{"compound": "N on O's site in amorphous InGaZnO4 (cooled at 3 K/ps)", "system": "at an O site originally bonded to Ga at 1.88 Å, Zn at 2.02 Å, Zn at 2.10 Å, In at 2.29 Å", "method": "DFT-r2SCAN", "remark": "a learned potential made the glass; not checked against measurements, and a related check on crystals missed; one site in one model", "reaction energy of filling the O vacancy (negative if favourable) (from ½N2, charge 0 when empty and -1 when filled, Fermi level at the conduction band minimum) [eV]": 0.00, "reaction energy of filling the O vacancy (negative if favourable) (from ½N2, charge +2 when empty and -1 when filled, Fermi level at the conduction band minimum) [eV]": 0.70}
{"compound": "methylated amorphous SiO2 (a model of SiOCH), with 2.8 Si-CH3 and 1.4 OH per nm², carrying the product of O-H* + Ru(C6H6)(chd) → O-Ru(C6H6)(chd·H)*", "system": "reaction Ru(C6H6)(chd·H)* + H2 → Ru(chd·H)(H2)* + C6H6 (with further changes of bonds), 10 Pa gas pressure, 1.45 nm² cell", "method": "transition-state theory on ωB97M-V//r2SCAN+rVV10", "remark": "not checked against measurements; a lower path may exist; one patch of a glass that a learned potential made; the slab may have a lower form", "Arrhenius activation energy of the reaction from the adsorbed state (250 °C) [eV]": 1.16, "log10 of the rate constant of the reaction from the adsorbed state in s⁻¹ (250 °C)": 1.0, "log10 of the reaction probability per collision (250 °C)": -11.9}